{"compound": "cubic CoLaO3", "method": "AM05", "density of states within about 0.2 eV of the Fermi level [states/eV per atom]": 0.910, "spin polarisation near the Fermi level [%]": -81.40}
{"compound": "Y2C2IBr", "system": "sheet", "method": "PBE", "remark": "doubtful: the k-mesh, or the interpolation on it, may be too coarse", "density of states within about 0.2 eV of the Fermi level [states/eV per atom]": 0.307}
{"compound": "Ag3Li3PAs", "space_group": "P3m1", "system": "at p = 5 GPa", "method": "RPBE", "density of states within about 0.2 eV of the Fermi level [states/eV per atom]": 0.042}
{"compound": "Ni2Fe3", "space_group": "C2/m", "system": "-2.25% axial strain in the [001] direction", "method": "PBE", "density of states within about 0.2 eV of the Fermi level [states/eV per atom]": 0.999, "spin polarisation near the Fermi level [%]": -54.86, "largest spin moment on one atom [μB]": 2.493, "observed": "unstrained Fe0.6Ni0.4 (alloy, Fm-3m): ordered moment 2.44 μB (polycrystal, for Fe, 298 K, disordered, neutron scattering)"}
{"compound": "PtPbAs2", "space_group": "R3m", "system": "at p = 4 GPa", "method": "r2SCAN", "density of states within about 0.2 eV of the Fermi level [states/eV per atom]": 0.430, "mean Fermi velocity [10⁵ m/s]": 6.356}
{"compound": "Ta3Ge4Si2", "space_group": "C2", "system": "shear strain of +1.5% between the [010] and [001] directions", "method": "r2SCAN", "density of states within about 0.2 eV of the Fermi level [states/eV per atom]": 0.360, "energy relative to the unstrained cell [meV/atom]": 1.356, "shear stress [GPa]": 1.900}
{"compound": "NbSi", "space_group": "Cmmm", "method": "LDA", "density of states within about 0.2 eV of the Fermi level [states/eV per atom]": 0.513, "mean Fermi velocity [10⁵ m/s]": 7.269}
{"compound": "fluorite-type LuH2", "method": "r²SCAN+D3(BJ)", "density of states within about 0.2 eV of the Fermi level [states/eV per atom]": 0.180, "mean Fermi velocity [10⁵ m/s]": 7.699}
{"compound": "NbTaTiSi6", "space_group": "P2", "method": "WC", "density of states within about 0.2 eV of the Fermi level [states/eV per atom]": 0.257}
{"compound": "B2 LaMg", "space_group": "Pm-3m", "system": "(001) biaxial strain, ε = -3%", "method": "PBE", "density of states within about 0.2 eV of the Fermi level [states/eV per atom]": 1.058, "mean Fermi velocity [10⁵ m/s]": 3.586, "energy relative to the unstrained cell [meV/atom]": 7.904, "mean in-plane stress, positive in tension [GPa]": -1.295}
{"compound": "L12 AgPt3", "space_group": "Pm-3m", "method": "PBE", "density of states within about 0.2 eV of the Fermi level [states/eV per atom]": 0.940, "mean Fermi velocity [10⁵ m/s]": 4.188}
{"compound": "InTaScC", "space_group": "P63mc", "system": "(0001) biaxial strain, ε = -1.6%", "method": "PBEsol", "density of states within about 0.2 eV of the Fermi level [states/eV per atom]": 0.302, "energy relative to the unstrained cell [meV/atom]": 9.350, "mean in-plane stress, positive in tension [GPa]": -5.609}
{"compound": "W2Si3C5", "space_group": "I-4m2", "system": "(001) biaxial strain, ε = -1%", "method": "r2SCAN", "remark": "doubtful: the average over energy may be far from the value at the Fermi level itself, and can even change the other way", "density of states within about 0.2 eV of the Fermi level [states/eV per atom]": 0.324}
{"compound": "α-Ga", "system": "(001) biaxial strain, ε = -1.2%", "method": "MS2", "density of states within about 0.2 eV of the Fermi level [states/eV per atom]": 0.196}
{"compound": "Ni2ErB2C", "space_group": "I4/mmm", "method": "PBEsol", "remark": "doubtful", "density of states within about 0.2 eV of the Fermi level [states/eV per atom]": 1.542, "spin polarisation near the Fermi level [%]": -81.78}
{"compound": "4H-Ag", "space_group": "P63/mmc", "system": "P63/mmc symmetry prior to optimization", "method": "PBE", "density of states within about 0.2 eV of the Fermi level [states/eV per atom]": 0.283}
{"compound": "W3GeSi5", "space_group": "Fmm2", "system": "under uniaxial strain of -3% in the [001] direction, other dimensions fixed", "method": "PBE+SOC", "remark": "doubtful", "density of states within about 0.2 eV of the Fermi level [states/eV per atom]": 0.082}
{"compound": "Hg2Pt", "space_group": "P4/mmm", "system": "+3% axial strain in the [110] direction", "method": "vdW-DF2", "density of states within about 0.2 eV of the Fermi level [states/eV per atom]": 0.306, "energy relative to the unstrained cell [meV/atom]": 2.230, "uniaxial stress, positive in tension [GPa]": 0.950}
{"compound": "Fe", "space_group": "Fm-3m", "method": "PBE", "remark": "doubtful", "density of states within about 0.2 eV of the Fermi level [states/eV per atom]": 1.732, "mean Fermi velocity [10⁵ m/s]": 3.553, "shear modulus (Hill average) [GPa]": 174.9, "Young's modulus (Hill average) [GPa]": 435.1, "elastic constant C11 [GPa]": 423.8, "elastic constant C12 [GPa]": 213.1, "observed": "Fe (α, Im-3m): shear modulus 81.4 GPa, Young's modulus 210 GPa (293 K)"}
{"compound": "Ga4TiCa", "space_group": "P6/mmm", "method": "r2SCAN", "density of states within about 0.2 eV of the Fermi level [states/eV per atom]": 0.601}
{"compound": "Nb", "space_group": "Im-3m", "system": "at p = 4 GPa", "method": "PBEsol", "density of states within about 0.2 eV of the Fermi level [states/eV per atom]": 1.456, "mean Fermi velocity [10⁵ m/s]": 5.824}
{"compound": "Zr2HfCN2", "space_group": "P3m1", "system": "(11-20) biaxial strain, ε = -1%", "method": "PBE", "density of states within about 0.2 eV of the Fermi level [states/eV per atom]": 0.292, "energy relative to the unstrained cell [meV/atom]": 4.093, "mean in-plane stress, positive in tension [GPa]": -5.287}
{"compound": "CrRb2F6", "space_group": "Fm-3m", "method": "PBEsol", "remark": "doubtful: the average over energy may be far from the value at the Fermi level itself, and can even change the other way", "density of states within about 0.2 eV of the Fermi level [states/eV per atom]": 0.832}
{"compound": "Sn2SbVO6", "space_group": "Pmm2", "method": "PBE", "density of states within about 0.2 eV of the Fermi level [states/eV per atom]": 0.239, "spin polarisation near the Fermi level [%]": 75.33, "largest spin moment on one atom [μB]": 0.817}